transition-state theory on RPBE with PBEsol's prefactor predicts that the isolated Sb adatom on Ru(0001) at an A step (square microfacet) (remark: the same calculation in r2SCAN+rVV10 missed its lab check on barriers) has a single-path rate of adatom descent at the step via the hopping mechanism at 25 °C of 2e+06 s⁻¹, a single-path rate of adatom descent at the step via the hopping mechanism at 100 °C of 3e+07 s⁻¹, a single-path rate of adatom descent at the step via the hopping mechanism at 250 °C of 6.6e+08 s⁻¹ and a single-path rate of adatom descent at the step via the hopping mechanism at 400 °C of 3.7e+09 s⁻¹.
transition-state theory on PBEsol with r²SCAN+rVV10's prefactor predicts that a single Zn atom adsorbed at the B step edge (triangular microfacet) of Al(111) (remark: the same calculation in r2SCAN+rVV10 missed its lab check on barriers) has a single-path rate of adatom descent at the step via the hopping mechanism at 25 °C of 3.9e+10 s⁻¹.